DFT results

Calculations on the etch step CHF3(g) → CHF (on 4 Nb) + 2 F (each on 3 Nb) (CHF3 breaking its C-F bond) on clean Nb(110) surface (1.23 nm² surface cell) with r2SCAN+rVV10 yield a transition-state Bader charge of the reacting C atom of 1.62 e and a transition-state Bader charge of the reacting F atom of -0.72 e.